compound & system & method & remark & band position (harmonic approximation) [cm⁻¹] & harmonic frequency of the deuterated isotopologue (D replacing H) [cm⁻¹] \\
\hline
HfO2(-111) (monoclinic, hydroxylated, terminal OH 2.3/nm², bridging OH 2.3/nm²) & band of the bend of OH bonded to Hf (mixed with the bend of OH bonded to two Hf; the lower in wavenumber of 2 such; one mode per cell) at the reacting site after the step O-H* + HfI4 → O-HfI3* + HI, 1.3 nm² supercell & r2SCAN+rVV10 & such values missed their lab check in r2SCAN+rVV10; the product may have lower forms & 665 & 492 \\